When a (001)-oriented surface of Y2NiInGe5 (Amm2) (NSP calculation) is calculated with r²SCAN, the E_surf is 1.00 J/m^2.
When the (11-20) surface of HgZnO2 (R-3m) is calculated with r²SCAN, the E_surf is 0.53 J/m^2.
We ran r²SCAN on a (0001)-oriented surface of ilmenite-type MgSnO3 (R-3) and found that its E_surf is 1.06 J/m^2.
When the (11-21) surface of Nd3AgSiS7 (P63) is calculated with r²SCAN+rVV10, the E_surf is 0.89 J/m^2.